First-principles data

Crystal, Symmetry, System, Method, Remark, Mode-averaged phonon-defect scattering rate at 2 THz with only the interatomic force constants (IFCs) perturbed [ns⁻¹], Mode-averaged phonon-defect scattering rate at 3 THz with only the interatomic force constants (IFCs) perturbed [ns⁻¹], Mode-averaged phonon-defect scattering rate at 4 THz with only the interatomic force constants (IFCs) perturbed [ns⁻¹], Mode-averaged phonon-defect scattering rate at 6 THz with only the interatomic force constants (IFCs) perturbed [ns⁻¹], Mode-averaged phonon-defect scattering rate at 8 THz with only the interatomic force constants (IFCs) perturbed [ns⁻¹], Mode-averaged phonon-defect scattering rate at 12 THz with only the interatomic force constants (IFCs) perturbed [ns⁻¹]
4H-SiC, P6_3mc, "N_i, 4H polytype, neutral, 1 unpaired electron, 1e20 defects/cm³", PBEsol (partly with r2SCAN force constants) + T-matrix and Boltzmann transport, "the same calculation in r2SCAN missed its lab check; leaves out scattering by the defect's spin or reorientation; from a small supercell, whose images affect the defect strongly", 0.41, 2.9, 16, 110, 99, 61